Computed values

amorphous SiO2 with 4.1×10¹⁴ OH/cm², triethylaluminium adsorbed, lateral cell area: 1.45 nm² | r²SCAN+rVV10 (remark: one patch of a glass that a learned potential made; the slab has a lower form) | difference in cell dipole moment, after minus before adsorption (positive if its positive end points outward): -0.03 e Å | ZPVE contribution to the adsorption energy: 0.07 eV | adsorption entropy ΔS_ads at 250 °C and 1 bar, harmonic approximation: -223 J/(mol K)
amorphous InGaZnO4, O atom (bonded to 2 In, 1 Ga and 1 Zn; 2.86 Å from the defect) at an O vacancy holding one H (charge -1; as H on metal; the missing O was bonded to 2 Ga and 1 Zn; nearest metals Ga at 1.9 Å, Zn at 2.1 Å, Ga at 2.7 Å, Ga at 3.1 Å and Zn at 3.4 Å) | r2SCAN meta-GGA (remark: not checked against measurements; a learned potential made the glass; it may ionize in a larger cell; metals trap two of the electrons, and in HSE06 such forms are almost never as stable as charge +1; without the cell's charged background, about 0.2 eV higher per unit of positive charge; with the core hole its sign may differ) | O 1s binding energy shift in the initial-state approximation, relative to the O mean in the pristine film: 0.06 eV | initial-state oxygen 1s core-electron binding energy minus that of the same atom without the defect: 0.04 eV